Calculated properties

| compound | symmetry | case | method | remark | result |
|---|---|---|---|---|---|
| single Mn adatom on a defect-free, free-standing h-BN monolayer | - | - | rev-vdW-DF2 on r2SCAN+rVV10 geometries | the same calculation in r2SCAN+rVV10 missed its lab check | binding energy at the global-minimum site with respect to the free atom, positive if bound 0.16 eV; ETS − E_free atom for penetration through the sheet 5.59 eV |
| one Pt atom on free-standing monolayer 1H-WSe2 with two neighbouring empty Se columns | - | - | RPBE on r2SCAN+rVV10 geometries | the same calculation in r2SCAN+rVV10 missed its lab check | binding energy at the global-minimum site with respect to the free atom, positive if bound 4.55 eV; ETS − E_free atom for penetration through the sheet -3.41 eV; energy of the lowest-energy site referenced to the adatom on the pristine sheet -2.82 eV; relative energy of the pass-through transition state (zero: adatom on pristine sheet) -1.67 eV |
| single Cr adatom on suspended graphene with a tetravacancy made by removing one C atom and its three neighbours, each of its 6 edge atoms terminated by one H | - | - | r2SCAN+rVV10 | this method missed its lab check | binding energy at the global-minimum site with respect to the free atom, positive if bound 1.35 eV; energy at the most stable site relative to bulk Cr 2.39 eV; energy of the lowest-energy site referenced to the adatom on the pristine sheet -0.94 eV |
| single Ir atom on S-deficient freestanding monolayer 1H-WS₂, one S atom removed from the top surface | - | - | RPBE on r2SCAN+rVV10 geometries | the same calculation in r2SCAN+rVV10 missed its lab check | binding energy at the global-minimum site with respect to the free atom, positive if bound 4.47 eV; ETS − E_free atom for penetration through the sheet 0.52 eV; energy of the lowest-energy site referenced to the adatom on the pristine sheet -2.41 eV; relative energy of the pass-through transition state (zero: adatom on pristine sheet) 2.58 eV |
| aluminium (Al) | Fm3̄m | Mn-F complex (substitutional Mn and off-center substitutional F on two Al sites), 3.32 Å pair in a 108-site cell, parent sites 2.82 Å apart, 1 host atom common to both first shells, F–Al coordination number 3 | r2SCAN meta-GGA | this method missed its lab check on indium's pairs in Cu and Ag; may include binding to the vacancy beside F; may not be converged with the k-mesh | pair binding energy (positive when binding is favorable) -0.115 eV |
| single Li atom on free-standing ML 1H-WS₂ with one empty S column | - | - | RPBE on r2SCAN+rVV10 geometries | the same calculation in r2SCAN+rVV10 missed its lab check | binding energy at the global-minimum site with respect to the free atom, positive if bound 1.95 eV; energy of the lowest-energy site referenced to the adatom on the pristine sheet -1.01 eV |
| Bi adatom on free-standing 1L 1H-MoS₂ with one top-face S atom exchanged for O | - | - | HSE06+rVV10 on r2SCAN+rVV10 geometries | the same calculation in r2SCAN+rVV10 missed its lab check | binding energy at the global-minimum site with respect to the free atom, positive if bound 0.49 eV; ETS − E_free atom for penetration through the sheet 6.12 eV; energy of the lowest-energy site referenced to the adatom on the pristine sheet -0.12 eV; relative energy of the pass-through transition state (zero: adatom on pristine sheet) 6.49 eV |
| single Ti atom on free-standing ML 1H-WSe₂ with one empty Se column | - | - | RPBE on r2SCAN+rVV10 geometries | the same calculation in r2SCAN+rVV10 missed its lab check | binding energy at the global-minimum site with respect to the free atom, positive if bound 3.98 eV; ETS − E_free atom for penetration through the sheet -1.47 eV; energy of the lowest-energy site referenced to the adatom on the pristine sheet -2.80 eV; relative energy of the pass-through transition state (zero: adatom on pristine sheet) -0.29 eV |
| Pd adatom on free-standing 1L 1H-MoS₂ with a V_Mo + 3V_S defect complex of adjacent sites, cut from the upper face | - | - | RPBE on r2SCAN+rVV10 geometries | the same calculation in r2SCAN+rVV10 missed its lab check | binding energy at the global-minimum site with respect to the free atom, positive if bound 3.74 eV; ETS − E_free atom for penetration through the sheet -2.98 eV; energy of the lowest-energy site referenced to the adatom on the pristine sheet -2.22 eV; relative energy of the pass-through transition state (zero: adatom on pristine sheet) -1.46 eV |
| copper (Cu) | Fm3̄m | substitutional In-Pd pair (both on Cu sites), 108-site supercell, pair separation 4.41 Å, lattice-site separation 4.37 Å, 2 common host neighbors | RPBE on rescaled r2SCAN geometries | the same calculation in r2SCAN missed its lab check on indium's pairs in Cu and Ag | pair binding energy (positive when binding is favorable) 0.021 eV |
| one In atom on free-standing pristine monolayer InSe | - | - | rev-vdW-DF2 on r2SCAN+rVV10 geometries | the same calculation in r2SCAN+rVV10 missed its lab check; may not be converged | binding energy at the global-minimum site with respect to the free atom, positive if bound 1.37 eV; ETS − E_free atom for penetration through the sheet 0.63 eV |
| Bi adatom on a free-standing 1H-WS₂ monolayer with a nearest-neighbour S divacancy in the top layer | - | - | rev-vdW-DF2 on r2SCAN+rVV10 geometries | the same calculation in r2SCAN+rVV10 missed its lab check | binding energy at the global-minimum site with respect to the free atom, positive if bound 2.93 eV; ETS − E_free atom for penetration through the sheet 4.77 eV; energy of the lowest-energy site referenced to the adatom on the pristine sheet -2.61 eV; relative energy of the pass-through transition state (zero: adatom on pristine sheet) 5.10 eV |
| single Ir adatom on free-standing pristine monolayer 1H-WSe₂ under 6% biaxial tensile strain | - | - | r2SCAN+rVV10 | this method missed its lab check | binding energy at the global-minimum site with respect to the free atom, positive if bound 5.78 eV; ETS − E_free atom for penetration through the sheet -4.13 eV; energy at the most stable site relative to bulk Ir 1.80 eV; transition-state energy for passing through the sheet, relative to bulk Ir 3.46 eV |
| single V atom on freestanding pristine monolayer MoTe₂ in the 1H phase | - | - | r2SCAN+rVV10 | this method missed its lab check | binding energy at the global-minimum site with respect to the free atom, positive if bound 4.04 eV; ETS − E_free atom for penetration through the sheet -0.85 eV; energy at the most stable site relative to bulk V 0.87 eV; transition-state energy for passing through the sheet, relative to bulk V 4.06 eV |
| single Al adatom on suspended graphene with a 555-777 divacancy (3 pentagons, 3 heptagons) | - | - | HSE06+rVV10 on r2SCAN+rVV10 geometries | the same calculation in r2SCAN+rVV10 missed its lab check | binding energy at the global-minimum site with respect to the free atom, positive if bound 2.82 eV; ETS − E_free atom for penetration through the sheet 1.47 eV; energy of the lowest-energy site referenced to the adatom on the pristine sheet -1.68 eV; relative energy of the pass-through transition state (zero: adatom on pristine sheet) 2.61 eV |
| single Fe adatom on freestanding monolayer graphene with a divacancy edged by 4 alternating N and O dopants | - | - | rev-vdW-DF2 on r2SCAN+rVV10 geometries | the same calculation in r2SCAN+rVV10 missed its lab check | binding energy at the global-minimum site with respect to the free atom, positive if bound 3.92 eV; energy of the lowest-energy site referenced to the adatom on the pristine sheet -3.37 eV |
| isolated rhenium atom on a free-standing hexagonal BN monolayer with a divacancy | - | - | r2SCAN+rVV10 | this method missed its lab check; a second code binds it more weakly | binding energy at the global-minimum site with respect to the free atom, positive if bound 8.73 eV; ETS − E_free atom for penetration through the sheet -7.83 eV |
| Mo | Im-3m | Al-F pair (Al on Mo's site and F off-centre on a vacant Mo site), 108-site supercell, 1.99 Å apart, on lattice sites 2.73 Å apart, sharing 1 host neighbour, F beside 3 Mo | RPBE on rescaled r2SCAN geometries | the same calculation in r2SCAN missed its lab check on indium's pairs in Cu and Ag; may include binding to the vacancy beside F; may not be converged with the k-mesh | pair binding energy (positive when binding is favorable) 0.208 eV |
| single Re adatom on suspended graphene with a tetravacancy made by removing one C atom and its three neighbours, each of its 6 edge atoms terminated by one H | - | - | rev-vdW-DF2 on r2SCAN+rVV10 geometries | the same calculation in r2SCAN+rVV10 missed its lab check; a second code binds it more weakly; a lower state that displaces an atom of the sheet isn't counted | binding energy at the global-minimum site with respect to the free atom, positive if bound 2.12 eV |
| isolated palladium atom on a free-standing hexagonal BN monolayer with a single boron vacancy | - | - | RPBE on r2SCAN+rVV10 geometries | the same calculation in r2SCAN+rVV10 missed its lab check | binding energy at the global-minimum site with respect to the free atom, positive if bound 4.97 eV; ETS − E_free atom for penetration through the sheet -3.32 eV; energy of the lowest-energy site referenced to the adatom on the pristine sheet -4.49 eV; relative energy of the pass-through transition state (zero: adatom on pristine sheet) -2.84 eV |
| one Ta adatom on unsupported monolayer 1H-MoS₂ with both S sites of one vertical column occupied by O | - | - | RPBE on r2SCAN+rVV10 geometries | the same calculation in r2SCAN+rVV10 missed its lab check; a lower state that displaces an atom of the sheet isn't counted | binding energy at the global-minimum site with respect to the free atom, positive if bound 4.43 eV; energy of the lowest-energy site referenced to the adatom on the pristine sheet -2.12 eV |
| one Ta atom on defect-free freestanding single-layer 1T-SnS₂ | - | - | HSE06+rVV10 on r2SCAN+rVV10 geometries | the same calculation in r2SCAN+rVV10 missed its lab check; may not be converged; a lower state that displaces an atom of the sheet isn't counted | binding energy at the global-minimum site with respect to the free atom, positive if bound 8.75 eV |
| one Re atom on free-standing pristine monolayer 1T-ZrS2 | - | - | r2SCAN+rVV10 | this method missed its lab check; may not be converged; a second code binds it more weakly | binding energy at the global-minimum site with respect to the free atom, positive if bound 4.36 eV; ETS − E_free atom for penetration through the sheet -2.58 eV |
| lone Cu atom on unsupported monolayer 1H-MoS₂ with one S vacancy on the upper face, under 6% in-plane biaxial tension | - | - | RPBE on r2SCAN+rVV10 geometries | the same calculation in r2SCAN+rVV10 missed its lab check | binding energy at the global-minimum site with respect to the free atom, positive if bound 2.96 eV; ETS − E_free atom for penetration through the sheet -1.07 eV; energy of the lowest-energy site referenced to the adatom on the pristine sheet -1.59 eV; relative energy of the pass-through transition state (zero: adatom on pristine sheet) 0.30 eV |